DFT results

r2SCAN predicts that Li at an interstitial site (Li_i) in ZnO (charge +1) has a distance from Li to O (the 4th to 6th nearest O) of 2.57 Å and a stretching force constant between Li and O (the 4th to 6th nearest O) of -0.9 eV/Å².